Calculated properties

[PBE] Cr2OTeCl2 (Pmm2): near-Fermi-level density of states (DOS, window half-width ≈ 0.2 eV) = 0.559 states/eV per atom, spin polarization around the Fermi energy = 91.77 %, largest atomic spin magnetic moment = 4.030 μ_B
[HSE06@PBE] hexagonal YAlO3 (P63/mmc): calculated energy band gap = 5.40 eV
[PBEsol] GeSb2STe3, 2D form, uniaxially strained by +1.6% along a shortest lattice vector, transverse dimensions unchanged (remark: doubtful): E_vac − E_VBM = 4.50 eV
[MACE-MPA-0 (machine-learned potential)] TaSi2 (Fm-3m): energy relative to the Fddd phase = 954.2 meV/atom